Simulation summary

We ran DFT (r2SCAN) on apatite-type Ba$_{5}$Os$_{3}$O$_{15}$Cl and found that its atomic volume is 17.0 Å³ per atom.
When K$_{2}$U$_{2}$O$_{7}$ (potassium uranium oxide) (#14) is calculated with DFT (r2SCAN), the calculated smallest direct gap is 2.06 eV and the bandgap calculated with spin–orbit coupling (SOC) is 1.55 eV.
We ran DFT (r2SCAN) on K3(HF)2(HSO4)(SO4) (C2) and found that its O 2p electron count per atom (filled states) is 4.9, its DOS-weighted average of E − E$_{VBM}$ over occupied O 2p states is -2.55 eV, its F 2p electron count per atom (filled states) is 5.7 and its DOS-weighted average of E − E$_{VBM}$ over occupied F 2p states is -3.34 eV.
When intermetallic Mo$_{3}$Cr$_{5}$ (#65) is calculated with DFT (r2SCAN), the imaginary dielectric function ε$_{2}$ (interband only) at 3 eV is 33 and the imaginary dielectric function ε$_{2}$ (interband only) at 5 eV is 14.